transition-state theory on optB88-vdW//r²SCAN+rVV10 predicts that MoO2Cl2 adsorbed on a full inhibitor layer of 3-hexyne (bound by hexyne → C6H9* + ½ H2; 3.2 per nm²), less one molecule per cell, on bare ruthenium(0001) (1.57 nm² cell, gas at 10 Pa) (remark: not checked against measurements; with estimated vibrations) has a log10(equilibrium coverage) of the molecularly adsorbed species at 400 °C, as a fraction of sites and with reactions neglected of -8.6.